Simulation summary

With SCAN+rVV10, we obtain for Ti3Ni2Cu in P-3m1 a D(E) averaged from about 0.2 eV below to about 0.2 eV above EF of 1.125 states/eV per atom.